DFT results

[DFT-r2SCAN] amorphous gallium-zinc oxide (1:1 Ga:Zn), O atom (bonded to 2 Ga and 1 Zn at 1.83 to 1.98 Å), non-defective cell, melt-quench realization 4 (remark: such values missed their lab check; a learned potential made the glass): ¹⁷O quadrupolar coupling constant C_Q = 4.34 MHz, quadrupolar asymmetry = 0.37
[DFT-HSE06] cubic boron monoarsenide, Br interstitial, in the most stable geometry along its diffusion pathway (remark: not checked against measurements): Ω_rel for q = +1 with EF at the valence-band maximum = 28.5 Å³, Ω_rel for q = +1 with EF at the conduction-band minimum = 27.4 Å³
[DFT-HSE06] zinc-blende indium monophosphide (F-43m, no. 216), In antisite on the P site, charge +2, spin 1, about C3v symmetry, nucleus: P with 4 In at 2.54 to 2.55 Å, 8.39 Å from the atom with the most spin, mean of 6 alike (remark: the ground state is unsure): net spin within the atom's Voronoi cell = 0.014 electrons, local s-channel spin population (PAW-sphere projection) = 0.001 electrons, Np↑ − Np↓ in the atom's PAW sphere = 0.007 electrons
[r2SCAN+rVV10] a-Hf2Si2O5N2, reaction Hf-N + HCl → Hf-Cl + H-N of one molecule with one Hf-N bond, at one 2.01 Å bond picked for a low transition state, with the attacked Hf bonded to 3 O and 2 N, and the leaving N to 4 Hf at angles of 96°, 103° and 151° to the bond, before the molecule comes (remark: a learned potential made the glass): atoms-in-molecules (AIM) charge on the Hf undergoing attack = 2.42 e, Bader charge on the leaving N atom = -1.72 e
[DFT-HSE06] monoclinic gallia, vanadium dopant on a Ga site, charge 0, spin 1, on the Ga site with 6 O at a mean 2.00 Å, about Cs symmetry, nucleus: V with 6 O at 1.95 to 2.09 Å, part of the defect and with the most spin (remark: not checked against measurements): CQ(⁵¹V) = 8.00 MHz, η_EFG = 0.66
[ωB97X-D3(BJ)] gas-phase protolysis Ni(Me-amd)2 + N2H4 → Ni(Me-amd)(NH2NH) + HMe-amd, HMe-amd: N,N'-dimethylacetamidine, Me-amd: N,N'-dimethylacetamidinate: Ni-N bond length in the first product (bond formed by the reaction) = 1.84 Å, Mayer bond order (MBO) of the newly formed Ni–N bond in the first product = 1.43, first product's Hirshfeld charge on nickel = 0.14 e, distance between the newly bonded H and N atoms in the second product = 1.00 Å, Mayer bond order (MBO) of the newly formed H–N bond in the second product = 0.97
[PBE0-D3(BJ)//ωB97X-D3(BJ)] gas-phase dissociation Zr(vinyl)(NMe2)3 → Zr(NMe2)3 + C2H3 (remark: not checked against measurements): D_0 = 3.45 eV
[harmonic transition-state theory on RPBE//rev-vdW-DF2] SiHCl3* → SiHCl2* + Cl* step on NiSi2(111) with Si termination and 8.7 Cl per nm² preadsorbed, slab area 1.15 × 10⁻¹⁴ cm² per cell (remark: the surface itself rearranges; the barrier may be too high, as the path starts above the reactants' lowest state; the layer rearranges into a higher form than its reference, and a lower one may exist; the reactant is unbound in this method, so this means little): decadic logarithm of the forward rate coefficient in s⁻¹ at 200 °C = -34.6, decadic logarithm of the forward rate coefficient in s⁻¹ at 300 °C = -26.6, decadic logarithm of the forward rate coefficient in s⁻¹ at 400 °C = -20.9
[r2SCAN molecular dynamics] reconstructed F-terminated a-SiO2 surface, one impact of a neutral 5 eV O atom, normal incidence, impact parameters 0.56 Å to F (1.4 Å deep) and 0.92 Å to Si (2.3 Å deep), slab at 0 K, depth measured from the topmost host atom, positive inward (remark: the total energy wasn't well conserved; one trajectory, not a mean; a learned potential made the glass): kinetic energy of the projectile at t = 1.2 fs = 5.02 eV, kinetic energy of the projectile at t = 9.3 fs = 4.92 eV, kinetic energy of the projectile at t = 17.8 fs = 3.31 eV, kinetic energy of the projectile at t = 32.7 fs = 1.34 eV, kinetic energy of the projectile at t = 47.7 fs = 1.01 eV, kinetic energy of the projectile at t = 64 fs = 1.54 eV
[DFT-r2SCAN] amorphous indium-zinc oxide (1:3 In:Zn), Zn atom (bonded to 4 O; 2.83 Å from the defect) at an O vacancy (charge +2; the missing O was bonded to 1 In and 2 Zn; nearest metals Zn at 2.2 Å, In at 2.2 Å, Zn at 2.2 Å, Zn at 2.5 Å and Zn at 2.8 Å) (remark: such values missed their lab check; a learned potential made the glass): ⁶⁷Zn quadrupole coupling constant (C_Q) = 14.5 MHz, quadrupolar asymmetry = 0.48
[HSE06-D3(BJ)//r2SCAN+rVV10] pristine (110) facet of GaP, reaction As2(g) → As2* (adsorption of a growth species), simulation box cross-sectional area: 1.25 nm2 (remark: its k-points omit Γ, so the gap may be too wide): calculated slab band gap including surface states, before adsorption = 2.34 eV, pre-adsorption slab HOMO vs. E_vac = -6.03 eV, LUS of the slab before adsorption vs. E_vac = -3.69 eV, calculated HOMO–LUMO gap of the slab with the molecule adsorbed = 2.11 eV, highest occupied level of the slab with the molecule adsorbed, relative to vacuum = -6.07 eV, lowest unoccupied state of the adsorbate-covered slab, relative to E_vac = -3.96 eV
[PBEsol on HSE06 geometries] (11-20) 4H-SiC with a nitrided SiO2 dielectric, interstitial H (charge +1; at the interface; nearest its centre are H at 0.0 Å, N at 1.0 Å and O at 2.3 Å) in a stack (remark: atoms' shifts narrowly missed their lab check; one small model of the interface): initial-state Si 2p binding energy shift due to the defect, for a single atom 3.0 Å from the defect centre = 0.60 eV, initial-state N 1s binding energy shift due to the defect, for a single atom 3.1 Å from the defect centre = 0.63 eV, defect-induced C 1s core-level binding energy shift (initial-state approximation, mean of 3 atoms at 3.2 Å from the defect centre) = 0.58 eV, defect-induced Si 2p core-level binding energy shift (initial-state approximation, mean of 2 atoms at 3.3 Å from the defect centre) = 0.52 eV, initial-state O 1s binding energy shift due to the defect, for a single atom 3.5 Å from the defect centre = 0.41 eV
[rev-vdW-DF2] reaction Ru(tmm)(CO)3* → Ru(tmm)(CO)2* + CO* on Ru(10-15) precovered with 8.9 NH per nm², 1.69 nm² cell, tmm: trimethylenemethane (remark: this method missed its lab check on clean surfaces' barriers): activation energy from the adsorbed reactant = 0.13 eV, apparent activation energy relative to the gas-phase reactant = -1.84 eV
[DFT-r2SCAN] amorphous In-Ga-Zn oxide (In:Ga:Zn = 10:1:1), O atom (bonded to 3 In and 1 Zn; 2.80 Å from the defect) at an O vacancy holding two H (charge +2; as one H on metal and a hydroxyl; the missing O was bonded to 3 In and 1 Ga; nearest metals Ga at 1.8 Å, In at 2.2 Å, In at 2.5 Å, In at 2.8 Å and In at 3.6 Å) (remark: such values missed their lab check; a learned potential made the glass; includes a lasting rearrangement of the glass): ¹⁷O quadrupolar coupling constant C_Q = 3.61 MHz, quadrupolar asymmetry = 0.54
[B3LYP-D4/C-PCM] Si-C bond breaking by HF2⁻ in the water-solvated Si(OH)3-CH3 cluster model of a low-permittivity organosilicate, associative path, 1 extra explicit water, 1 M etchant (remark: this method missed its lab check; B3LYP-D4 and ωB97M-V disagree, so the saddle may be misplaced; with so few waters the barrier may be far off): Gibbs free energy at 25 °C of the upper point relative to the lower point (points taken from the ωB97M-V barrier) = 180.7 kJ/mol
[DFT-r2SCAN] amorphous indium-gallium oxide (1:2 In:Ga), Ga atom (neighbours O at 1.87, 1.94, 1.99, 2.02 and 2.07 Å; nearest metal Ga at 2.86 Å; 1.95 Å from the defect) at an O vacancy with one H 2.5 Å away (charge 0; as H on metal; the missing O was bonded to 1 In and 3 Ga; the metals nearest to the vacant site are Ga at 1.8 Å, Ga at 2.0 Å, Ga at 2.3 Å, In at 2.6 Å and Ga at 3.2 Å) (remark: a learned potential made the glass; this form is never the stable one in HSE06): l = 0 component of the spin population in the atom's PAW augmentation sphere = 0.012 electrons, np↑ − np↓ within the atomic PAW sphere = 0.016 electrons, d-orbital spin population in the atom's PAW sphere = 0.008 electrons